Calculated properties

ReAu2Cl6 in R-3; DFT-LDA (remark: not the ground state; doubtful); minimum optical phonon frequency ω_min at the Γ point (imaginary modes negative) 32.63 1/cm